Calculated properties

tetragonal Al2SSe2 (I4_1md) by GLLB-SC => average electron effective mass 0.46 m₀
tetragonal Al2MnV (P4/mmm) by DFT-HSE06 (remark: doubtful) => volume per atom 14 A^3/atom
YbNi2O4 (C2/m) by PET-OMat-S (machine-learned potential) => bulk modulus B_0 147 GPa
β-tin(II) sulfide (Cmcm) by vdW-DF-C09 => ΔH_f -0.7 eV atom⁻¹ [lab value: SnS (Pnma): formation enthalpy -102 kJ/mol]